Computed values

Ge(100)-(2×1):F with one F per dimer atom, etch step F2(g) → F (on a further Ge and a further Ge) + F (on the site's own Ge), with the surface's Ge-Ge parted (the first reaction of F2 near the Ge-Ge back bond of (*Ge)GeF3; once the site has reacted with 2 F2), supercell cross-section 1.28 nm² / RPBE//r²SCAN+rVV10 (remark: not checked against measurements) / energy change on adsorption of the intact reactant (negative if bound) 0.28 eV / product energy minus the sum of the isolated reactant energies -4.14 eV
hydroxylated bixbyite In2O3(111) surface with a bridging OH density of 3.4 nm⁻², reaction O-H* + Sn(OMe)4 → O-Sn(OMe)3* + MeOH (first ligand exchange), periodic surface cell, 1.78 nm² / RPBE//r²SCAN+rVV10 (remark: not checked against measurements) / energy of adsorption before reaction, with negative values for bound states -0.49 eV / energy change on going from the separated reactants to the separated products 0.28 eV / reaction energy at the most stable site found, from separated reactants to separated products -0.27 eV / E(adsorbed products) − E(separated reactants), before desorption 0.12 eV / desorption energy of the gas-phase product 0.15 eV
clean (110) surface of Nb, reaction NH3 → NH2* + H* (dissociative adsorption), periodic surface cell, 1.23 nm² / RPBE//r²SCAN+rVV10 (remark: not checked against measurements) / energy of adsorption before reaction, with negative values for bound states -0.60 eV / reaction energy with the separated reactants as the zero of energy, to the product -1.57 eV
m-HfO2(-111) surface, adsorbate-free, reaction ZnEt2 → ZnEt* + Et* (dissociative adsorption), slab area 1.31 nm² per cell / rev-vdW-DF2//r²SCAN+rVV10 (remark: not checked against measurements) / energy change on reactant adsorption (adsorbed minus separated) -1.17 eV / E_rxn of the product vs. separated reactants -0.68 eV / reaction energy referenced to the separated reactants, for the most favourable site found -0.90 eV
non-crystalline Si2N2O with functional groups at areal densities of 1.7 nm⁻² (NH2), 3.4 nm⁻² (OH) and 3.4 nm⁻² (NH), etch step (*NH)(*O)SiF2 + H2O(g) → (*NH)SiF2(OH) + *OH (H2O breaking the Si-O back bond; once the site has reacted with 1 HF), Si site (starting bonds F 1.58, F 1.60, O 1.62, N 1.68 Å) whose 1.62 Å bond is broken, cell area 1.18 nm² / r²SCAN+rVV10 (remark: not checked against measurements; one patch of a glass that a learned potential made; one site of one small amorphous model; the surface is metastable, as it has a lower form) / energy change on adsorption of the intact reactant (negative if bound) -0.69 eV
fluorinated monoclinic ZrO2(-111) surface at a F coverage of 18.0 nm⁻², ligand transfer F* + SiHCl(CH3)2 → H* + SiFCl(CH3)2, which hands H to a top Zr atom (originally bonded to 5 F and 3 O), 1.33 nm^2 surface supercell / RPBE//r²SCAN+rVV10 (remark: not checked against measurements; the starting site has a lower form; the surface is metastable, as it has a lower form) / energy of adsorption before the reaction step (negative if bound) 0.42 eV / energy of the adsorbed products relative to the separated reactants, before desorption 1.04 eV / E_rxn for the most stable form of the surface found, isolated reactants to isolated products 0.04 eV
α-cristobalite SiO2(101) surface with 4.9 single silanol groups/nm², reaction O-AlBr2* + NH3 → O-AlBr(NH2)* + HBr (co-reactant's ligand exchange; following O-H* + AlBr3 → O-AlBr2* + HBr; the grafted Al is bonded to one O and one OH of the surface), slab area 1.63 nm² per cell / HSE06-D3(BJ)//r²SCAN+rVV10 with a CCSD(T) cluster correction (remark: not checked against measurements; includes a rearrangement of the surface) / energy change on reactant adsorption (adsorbed minus separated) -1.18 eV
Si0.5Ge0.5(100)-(2×1), with one H on each dimer atom, etch step (*GeH)(*Si)2Si(OH) + H2O(g) → (*GeH)(*Si)Si(OH)2 + *SiH (H2O breaking the Si-Si back bond), at the Si that starts bonded to O at 1.66, Si at 2.35, Si at 2.36 and Ge at 2.47 Å, whose 2.36 Å bond breaks, 1.22 nm² cell / HSE06-D3(BJ)//r²SCAN+rVV10 (remark: not checked against measurements; one random arrangement of the alloy) / energy change on adsorption of the intact reactant (negative if bound) -0.48 eV / product energy minus the sum of the isolated reactant energies -0.31 eV